At the HSE06 level, near-interfacial oxygen vacancy in the SiO2/Si(111) system (2.2 Å into the amorphous SiO2 from interface 2, at a site bonded to 2 Si) (remark: one site in one model; one charge is only metastable; the carrier is trapped on other atoms nearby; its rebonding leaves an atom further out short of a bond; this method missed its lab check) shows a +1/0 trap level above the silicon valence band edge of -0.85 eV, a (+1/0) charge transition level below the CBM of Si of 1.97 eV, a defect level (+1/0) above EV of a-SiO2 of 2.77 eV and an energy from the +1/0 transition level up to the amorphous SiO2 CBM of 4.70 eV.